| formula | case | method | remark | result |
|---|---|---|---|---|
| amorphous MoO₃ with 4.1 × 10¹⁴ OH/cm² (model of Mo native oxide) | reaction Ru(tmm)(CO)3 → Ru(tmm)(CO)2* + CO (Ru(tmm)(CO)3 = tricarbonyl(trimethylenemethane)ruthenium) at a full inhibitor layer of butanethiol (bound by BuSH + OH* → C4H9S* + H2O; 4.1 per nm²), less one molecule per cell,, supercell area of 1.46 nm² | r²SCAN+rVV10 | not checked against measurements; one patch of a glass that a learned potential made | E(adsorbed products) − E(separated reactants) 1.10 eV; overall reaction energy, separated reactants to separated products 1.27 eV |
| Mo(110) + (2×1)-O(3-fold hollow) at θ = 1/2 | MoCl5 adsorbed on a full inhibitor layer of butanethiol (bound by BuSH → C4H9S* + ½ H2; 5.0 per nm²), less one molecule per cell,, supercell area of 1.82 nm² | r²SCAN+rVV10 | not checked against measurements; the adsorbed precursor is ionized, so this holds only at about one per cell; the reference layer relaxed to a lower form | adsorption energy of the intact molecule, negative when bound -1.68 eV |
| a-SiO₂ (4.1 OH/nm²) | dicobalt hexacarbonyl tert-butylacetylene adsorbed on a full inhibitor layer of (dimethylamino)trimethylsilane (bound by SiMe3(NMe2) + H* → SiC3H9* + C2H7N; 2.8 per nm²), lateral cell area 1.45 nm², under 10 Pa of gas | transition-state theory on HSE06-D3(BJ)//r²SCAN+rVV10 | not checked against measurements; one patch of a glass that a learned potential made; the slab has a lower form; with estimated vibrations | log10(equilibrium coverage) of the molecularly adsorbed species at 250 °C, as a fraction of sites and with reactions neglected -9.4 |
| amorphous WO3 with 4.1 OH per nm² (a model of tungsten's native oxide) | reaction O-H* + Ru(EtCp)(NC4H4) → O-Ru(NC4H4)* + EtCpH (Ru(EtCp)(NC4H4) = (ethylcyclopentadienyl)(pyrrolyl)ruthenium), 1.46 nm² cell, gas at 10 Pa | transition-state theory on optB88-vdW//r²SCAN+rVV10 | r2SCAN+rVV10 missed its lab check on sticking probabilities; a lower path may exist; one patch of a glass that a learned potential made | log10 of the rate constant from the adsorbed state in s⁻¹ at 250 °C -0.3 |